Simulation summary

Calculations on a surface Ru atom (bonded to H, O and 9 Ru; 1.1 Å below the adsorbate-free surface's top heavy atom; one of 2 alike) beside the adsorbed product of the step N2H4 → NHNH2* + H* (N2H4 dissociates at a bond to H) on Ru(0001), with a quarter layer of O in hcp hollows (2×2) (coverage 0.99 per nm²) with RPBE ΔSCF on r2SCAN+rVV10 geometries (remark: the product may have lower forms) yield a core-level Ru 3d5/2 binding energy (from the Fermi level, calibrated to one measured line) of 280.06 eV and a core-level Ru 3d5/2 binding-energy shift (relative to the substrate's own line) of 0.06 eV.